{"formula": "ZrTiSi₄", "sg": "P1̄", "case": "shear strain of +4.5% between the [100] and [010] directions", "xc": "MN15-L", "computed band gap [eV]": 0.00}